crystal  space group  case  method  remark  result
Zr2S3Se  Fmm2  at 16 GPa  HSE06+D3(BJ)  -  density of states within about 0.2 eV of the Fermi level 0.253 states/eV per atom
Cr1 Ir2 Ru1  P4/mmm, No. 123  on the lattice of NbRuIr2  r²SCAN  doubtful  elastic constant C12 116.5 GPa; elastic constant C13 117.2 GPa; elastic constant C33 340.1 GPa; elastic constant C44 176.3 GPa; largest spin moment on one atom 2.898 μB; Poisson's ratio (Hill average) 0.191